Ba2AlSbTe5 in Pnma
functional: r2SCAN+rVV10
ε$_{s}$: 13.6

InPa$_{3}$N$_{6}$ in Cmc2$_{1}$, orthorhombic
functional: r2SCANh
ε$_{s}$: 36.0

LiBiS2 in Fd-3m
functional: HSEsol
ε$_{s}$: 118.8

Ca$_{7}$(CN$_{2}$)$_{3}$F$_{8}$ in C2/m, monoclinic
functional: r2SCANh
ε$_{s}$: 7.7

TlInSe2 in R-3m
functional: r²SCAN
ε$_{s}$: 39.7

α-aluminium trifluoride in R-3c, rhombohedral
functional: r²SCAN
ε$_{s}$: 4.8
experiment: static permittivity 6

LiVO3 in R3c
functional: r²SCAN
ε$_{s}$: 19.1
experiment: LiVO3 (C2/c): static permittivity 20 (single crystal, along c)

Sr$_{3}$P$_{2}$ (tristrontium diphosphide) in I-42d, tetragonal
functional: r2SCAN+rVV10
ε$_{s}$: 17.7

LaBiAl$_{2}$O$_{6}$ in R3, rhombohedral
functional: r2SCANh
ε$_{s}$: 59.9

Zn$_{2}$SiO$_{4}$ (zinc orthosilicate) in Pc, monoclinic
functional: r²SCAN
ε$_{s}$: 6.3
experiment: Zn2SiO4 (willemite, R-3): static permittivity 6.6 (ceramic, microwave frequency)

Si$_{2}$O$_{3}$ (disilicon trioxide) in P-62c, hexagonal
functional: r²SCAN
ε$_{s}$: 4.8

HfZrO$_{4}$ (hafnium zirconate) in Cmmm, orthorhombic
functional: PBE0
ε$_{s}$: 27.6
experiment: Hf0.5Zr0.5O2 (alloy, mixed orthorhombic/tetragonal): static permittivity 36 (298 K, 10 nm ALD film, oxygen-rich (10 s ozone dose), 1 kHz, zero bias, small-signal capacitance)

Ni$_{2}$Ge$_{3}$O$_{8}$ in C2/m, monoclinic
functional: r2SCAN+U, with HSE06's ε∞
ε$_{s}$: 9.7

TiV$_{2}$O$_{7}$ in R-3, rhombohedral
functional: r2SCAN+U
ε$_{s}$: 37.6

rhombohedral bismuth iron oxide
functional: r2SCAN+U, with HSE06's ε∞
ε$_{s}$: 42.4
experiment: static permittivity 30

Fe$_{2}$TiO$_{5}$ (iron(III) titanate) in Cmcm, orthorhombic
functional: r2SCAN+U, with HSE06's ε∞
ε$_{s}$: 22.4